Computed values

1. W [Pm-3n], interstitial H, another low site, H next to 4 W, 1.75 Å from the nearest ideal W site: r²SCAN net Bader charge of hydrogen -0.55 e, H Bader volume 3.4 Å3
2. gas-phase dissociation Htriaz⁻ → (CH3)2CHNN + NHiPr⁻, parent molecule: 1,3-diisopropyltriazene: ωB97M-V//ωB97X-D3(BJ) (remark: not checked against measurements; more diffuse functions might bind the anion more; the ion is at best metastable) ΔE of dissociation at 0 K 0.65 eV
3. an isolated pair of neutral Mn and Zn atoms, lowest electronic state found, spin-unrestricted: scalar-relativistic r²SCAN net number of unpaired spins at a separation of 2.4 Å 5, net number of unpaired spins at a separation of 2.6 Å 5, net number of unpaired spins at a separation of 2.8 Å 5
4. free-standing HfO2 slab (parent phase: polar orthorhombic Pca21, orientation: (100), cation layers: 6), c as the polar axis, uptake of 1 NH3 per surface in a 25 Å² cell: one-shot HSE06 on r²SCAN+rVV10 orbitals and geometries (remark: this method missed its lab check; sensitive to the arrangement of H; the k-mesh can miss a band edge) depth of the bulk valence band maximum below the higher of the two surface vacuum levels 7.49 eV, ionisation energy from the bulk band edge (face with the lower vacuum level) 6.27 eV
5. amorphous Ta2N with one Ta atom replaced by P, unweighted average over sites: r²SCAN (remark: not checked against measurements; a learned potential made the glass; some hops differ from the host atom's; only 1 site gave a value; sites were chosen for an easy hop of the host's atom) binding energy with an adjacent tantalum vacancy, positive when binding is favorable 0.63 eV, vacancy-mechanism activation energy referenced to Ta self-diffusion, ΔEm − Eb with Eb positive for attraction -0.92 eV
6. adsorbate-free (010) face of NiSi (Miller indices referred to the Pnma cell with b shortest), (dimethylamino)trimethylsilane adsorbed, 1.13 nm² periodic slab model: rev-vdW-DF2//r²SCAN+rVV10 (remark: not checked against measurements; the slab has a lower form) molecular ΔE_ads (negative for binding) -1.28 eV
7. N occupying the oxygen site in a-InGaZnO4, at an O site with original bond lengths of 1.89 and 1.89 Å (Ga–O) and 2.20 Å (In–O), EF at the CBM, relative to ½N2 and ½O2: HISS (remark: a learned potential made the glass; not checked against measurements, and a related check on crystals missed; a single hole may be bound too weakly; one site in one model) formation energy in charge state 0 4.42 eV
8. TS2 for NH3-assisted Si–N hydrolysis of Si(NH2)3-N(SiH3)2 (Si3N4 cluster model) in water, 3 further explicit waters, etchant at 1 mol/L, associative path; at this point: H transfer: ωB97M-V/SMD//B3LYP-D4 Si(central)–N(leaving) Wiberg index 0.66, charge of the central Si in Knizia's intrinsic atomic orbital scheme 1.69 e, net atomic charge of the leaving N from IAO population analysis -1.32 e
9. polar orthorhombic (Pca21) Hf0.5Zr0.5O2 with Fe on 12.5% of the cation sites and compensating vacancies on 3.12% of the O sites, stress-free, one quasi-random Hf14Zr14Fe4O62 cell, uniform polarization reversal with oxygen crossing the cation planes, through Pbcm: LDA (remark: not checked against measurements; includes an atom's hop to another site; an electronic state is unsure) ferroelectric switching barrier 120.3 meV per formula unit, ΔE between final and initial polarization states, E_final − E_initial, with dopants kept on their original sites 18.5 meV per formula unit
10. fourth transition state in the aqueous cleavage of the Si-O bond of Si(OH)2F-OSiH3 (a cluster model of SiO2) by acid hydrolysis with H3O⁺, 4 further explicit waters, etchant at 1 mol/L, associative path; at this point: Si-O breaks: ωB97M-V/SMD//B3LYP-D4 Si(central)–O(leaving) Wiberg index 0.19, charge of the central Si in Knizia's intrinsic atomic orbital scheme 1.97 e, net atomic charge of the leaving O from IAO population analysis -0.87 e
11. tetragonal CaCo2Si2 [I4/mmm], DFT-r2SCAN optimised crystal structure: PBEsol + Boltzmann transport with a constant relaxation time (remark: the same calculation in r2SCAN missed its lab check on Hall coefficients for a constant mean free path) low-field Hall coefficient R0 for H ∥ a at T = 295 K 2.85 ×10⁻¹⁰ m³/C, 295 K low-field ordinary Hall coefficient (B along c, electrons negative, holes positive) -1.23 ×10⁻¹⁰ m³/C, orientationally averaged weak-field ordinary Hall coefficient at 295 K 1.49 ×10⁻¹⁰ m³/C
12. Si28B24N54C8H10 model of amorphous SiBCN with 8 at.% hydrogen, one H2O molecule, saddle point at one cell's bottleneck, ring of 3 Si + 4 B + 1 C + 6 N, center 1.63 Å from the closest atom of the pristine glass, closest contact d(H–N) = 1.64 Å: r²SCAN+rVV10 (remark: the glass is a bond-switching model; for the intact gas, which may also react with the glass) highest harmonic frequency of the guest (host atoms fixed) 3470 cm^-1, 2nd highest harmonic vibrational wavenumber of the guest in the rigid glass 3360 cm^-1, 3rd highest harmonic eigenfrequency of the guest with the glass immobilised 1710 cm^-1, 4th highest harmonic normal-mode frequency of the gas species with the glass network fixed 880 cm^-1, 5th highest harmonic normal-mode frequency of the gas species with the glass network fixed 750 cm^-1, 6th highest harmonic normal-mode frequency of the gas species with the glass network fixed 620 cm^-1
13. HF adsorption complex on fully NH-terminated TiN(111), the NH sitting in the following N layer positions, molecular adsorption, coverage 1.08 nm⁻²: rev-vdW-DF2 (remark: not checked against measurements; an idealized termination) E_ads (negative for stable adsorption) -0.42 eV
14. ZrO2:Sr (Pca2₁, 3.12% cation-site substitution, 1.56% of O sites vacant for charge balance), (001) epitaxial film, biaxial strain of +2%, alloy modelled by one Zr31SrO63 SQS, spatially uniform switching by oxygen transit through the metal planes, via Pbcm: HSE06 on r²SCAN+rVV10 geometries theoretical E_gap (at the transition state) 4.51 eV
15. Si32C16O48H32 model of organosilicate glass (SiCOH) in which one bridge in four is CH2, reaction Si-O + H2 → Si-H + H-O of one molecule with one Si-O bond, host alone without the guest molecule, one representative 1.63 Å bond in a 144° Si–O–Si linkage, with 4 O ligands on the Si to be attacked and 2 Si on the leaving O: r²SCAN+rVV10 (remark: the glass is a bond-switching model) QTAIM charge of the attacked Si center 3.28 e, partial charge (Bader) on the leaving O -1.64 e
16. titanium–lutetium neutral-atom pair in isolation, lowest electronic state obtained, classical binary collision, repulsive part of the potential only, energy in the centre-of-mass frame: scalar-relativistic PBE0 (remark: not checked against measurements) diffusion cross section at 100 eV 4.01 Å², diffusion cross section at 300 eV 2.55 Å², diffusion cross section at 1000 eV 1.44 Å², diffusion cross section at 3000 eV 0.769 Å²
17. clean Cu(111), reaction HfCp(NMe2)3 → Hf(C5H5)(NMe2)2* + NMe2* (HfCp(NMe2)3 = (cyclopentadienyl)tris(dimethylamido)hafnium) at a full inhibitor layer of pyrrole (bound by pyrrole → C4H4N* + ½ H2; 4.0 per nm²), less one molecule per cell,, 1.48 nm² periodic slab model: optB88-vdW//r²SCAN+rVV10 (remark: not checked against measurements; a surface atom is drawn up, over an unknown barrier; from a constrained structure, not a true saddle; the inhibitors move aside, over an unknown barrier) energy of the transition state with respect to the separated reactants 0.12 eV, activation energy Ea referenced to the adsorbed state 1.42 eV, shift of the transition-state energy by the inhibitor, inhibited less uninhibited surface, each at its best site 0.52 eV
18. AlCl3 on bare TiO2 anatase (101), molecular adsorption, coverage 0.86 nm⁻²: r²SCAN+rVV10 E_def(surface) 0.92 eV, energy cost of distorting the adsorbate from its free geometry to its adsorbed geometry 0.92 eV, interaction energy of the deformed adsorbate and surface -4.56 eV, E_ads,nl (nonlocal dispersion part of the adsorption energy) -0.40 eV, ΔE_ZPE on adsorption 0.04 eV, highest-frequency harmonic mode of the adsorbate 766 cm^-1
19. clean NiAl(110), W atom (in Cl4W; bonded to 4 Cl, and to Ni and Al of the surface) of reacted WCl6 (split into Cl4W (on Al and Ni) and 2 × Cl (on Al and Ni)), 1.08 nm⁻² coverage: r²SCAN+rVV10 (remark: other products may be lower) smallest bond length d(W–Cl) 2.36 Å, max. W-Cl bond distance 2.39 Å, bond length between adsorbate W and surface Ni 2.23 Å, bond length between adsorbate W and surface Al 3.14 Å, height z (z = 0 at the top heavy atom of the adsorbate-free surface) 2.0 Å
20. gaseous CrOCl4, name: tetrachlorooxochromium: ωB97M-V//ωB97X-D3(BJ) (remark: not checked against measurements) VDE of the anion 5.75 eV
21. the gas-phase reaction [Sn(OMe)2]2 → 2 Sn(OMe)2: a collision-limit estimate on ωB97M-V//PBE0-D3(BJ) (remark: not checked against measurements) upper-limit estimate of log10(k∞ / s⁻¹) at T = 200 °C 0.4, upper-limit estimate of log10(k∞ / s⁻¹) at T = 300 °C 3.8, upper-limit estimate of log10(k∞ / s⁻¹) at T = 400 °C 6.1
22. a-Ga2O3, Ga atom (with a share of the trapped electrons; neighbours O at 1.86, 1.89 and 1.94 Å; nearest metal Ga at 2.41 Å; 3.6 Å from the defect) at an O vacancy holding one H (charge -1; as H on metal; the missing O was bonded to 4 Ga; nearest metals Ga at 1.9 Å, Ga at 2.1 Å, Ga at 2.2 Å, Ga at 2.3 Å and Ga at 3.2 Å): HSE06 on r²SCAN geometries (remark: such values missed their lab check; a learned potential made the glass; metals trap two of the electrons, and in HSE06 such forms are almost never as stable as charge +1) ⁷¹Ga C_Q 21.6 MHz, EFG asymmetry parameter η 0.50
23. the reactant complex of the gas-phase ligand exchange RhF6 + BH3 → RhHF5 + BH2F, quartet: PW6B95-D3(BJ)//ωB97X-D3(BJ) (remark: not checked against measurements) ΔH(298 K) relative to separated reactants -215.4 kJ mol⁻¹
24. amorphous Al2O3 with 7.2 OH per nm², Mo(CO)6 adsorbed on a full inhibitor layer of HCOOH (bound by HCOOH + OH* → CHO2* + H2O; 4.5 per nm²), 1.11 nm² cell, gas at 10 Pa: transition-state theory on r²SCAN+rVV10 (remark: not checked against measurements; one patch of a glass that a learned potential made; the slab has a lower form; with estimated vibrations) base-10 logarithm of the equilibrium fractional coverage of the intact adsorbate at 250 °C, without reactions -7.7